Within DFT-r2SCAN, ordered Ta0.5Nb0.5ON [C2/m] is found to have an ω_max of 1025 cm^-1, a highest zone-centre LO frequency of 1025 cm^-1, a centroid of the phonon DOS of 384 cm^-1, a Debye temperature from the mean lattice vibrational frequency of 737 K, a maximum phonon gap of 0 cm^-1 and a zero-point vibrational energy (ZPVE) of 71.4 meV per atom.
Electrons in CsAlSiO4 [Pna21] was studied in HSE06 + SOC, where its S (300 K, doping 1e+18 cm⁻³) equals -385 μV K⁻¹, its S (300 K, doping 1e+19 cm⁻³) equals -196 μV K⁻¹ and its S (300 K, doping 1e+20 cm⁻³) equals -58 μV K⁻¹.